Simulation summary

Calculations on Li2SrSnSe4 [I-42m] with GGA-PBEsol yield a calculated band gap of 1.53 eV.